Computed values

r2SCAN meta-GGA gives tetragonal HfNbMn₂ (I4/mmm) a magnetic moment per atom of 0.00 Bohr magnetons per atom.

r²SCAN+U predicts that trigonal Cs₃Li₂UBr₉ (P3̄m1) has a magnetic moment per atom of 0.13 Bohr magnetons per atom.